DFT results

InGaZnO4 (amorphous, low density, 5.53 g/cm³), O atom (bonded to 1 In, 1 Ga and 2 Zn; 2.84 Å from the defect) at interstitial H (charge +1; as a hydroxyl; nearest metals Zn at 2.4 Å, Ga at 2.5 Å, Ga at 2.5 Å, In at 2.6 Å and In at 3.0 Å)
functional: r²SCAN
remark: not checked against measurements; a learned potential made the glass; without the cell's charged background, about 0.2 eV higher per unit of positive charge; with the core hole its sign may differ
initial-state O 1s binding energy relative to the average for oxygen in the defect-free film: 0.59 eV
ΔEB(O 1s, initial state) with respect to the same site in the defect-free cell: 0.05 eV